DFT results

According to binary-encounter-Bethe (BEB) theory on Hartree-Fock orbitals with an ωB97M-V threshold, gaseous AlCl2(NHtBu) (name: (tert-butylamido)dichloroaluminium) (remark: not checked against measurements) has a peak total electron-impact ionisation cross-section of 20.9 Å² and an electron energy at the ionization cross section maximum of 74 eV.
According to r²SCAN, an N vacancy with added S near the interface of Si3N4 on Si(001) (0.1 Å into the Si from interface 1) (remark: one site in one model; not checked against measurements) has an E_b(S) at constant q = +1 (vs. free S atom, E_b > 0 means bound) of 6.25 eV, an E_b(S) at constant q = 0 (vs. free S atom, E_b > 0 means bound) of 5.45 eV, an E_b(S) at constant q = -1 (vs. free S atom, E_b > 0 means bound) of 4.92 eV, a dissociation energy to release a free S atom with the Fermi level at the VBM of Si (positive if bound) of 6.25 eV, a binding energy relative to an isolated S atom with the Fermi level at Si midgap (positive = bound) of 5.97 eV and a sulfur binding energy referenced to the free atom for a Fermi level at the silicon conduction band edge (positive when bound) of 5.39 eV.
According to ωB97M-V//r²SCAN+rVV10, N2O on H-terminated Si(110), all top-layer Si dangling bonds capped by H (undissociated, 0.80 molecules/nm²) (remark: not checked against measurements; at best metastable, as a reacted form is lower in r2SCAN+rVV10) has an energy of adsorption, negative when adsorption is favorable of -0.17 eV.
According to HSE06 on r²SCAN+rVV10 geometries, polar o-Hf0.5Zr0.5O2 with 12.5% of the cations replaced by La and 3.12% of the O sites left vacant as compensation (unstressed, one Hf14Zr14La4O62 SQS, uniform polarization inversion, SA-type oxygen displacement across the cation planes, Pbcm structure on the path) (remark: not checked against measurements; includes an atom's hop to another site) has an activation barrier for ferroelectric switching of 193.7 meV per formula unit.
At the r²SCAN level, substitutional Se solute on the Rh site at a coherent (111) twin boundary in Rh (Fm-3m) (remark: this method missed its lab check) shows a change in fault energy per 1% of sites, estimated for a dilute random solid solution of -5.1 mJ/m².
At the r²SCAN+rVV10//rev-vdW-DF2 level, adsorbed atomic P on Si-terminated Mo3Si(110) (remark: the same calculation in rev-vdW-DF2 missed its lab check) shows a formation energy (reference species: PH3(g), H2(g)) of -1.30 eV.
According to RPBE + defect scattering theory, a W atom occupying a Zr lattice site (W_Zr) in ZrSi2 (Cmcm) (remark: not checked against measurements) has a Δρ_0,avg/c in the dilute limit of 39.7 μΩ cm per at.%.
According to r²SCAN-D4/SMD//B3LYP-D4, Si(OH)2(CH3)(OSiH3) + HCl → SiCl(OH)2(CH3) + SiH3(OH) (in water) (purely implicit solvation in pure water, undissociated molecules at 1 M) (remark: checked against only a few measurements) has a Gibbs free energy of reaction at 25 °C of 7.0 kJ/mol.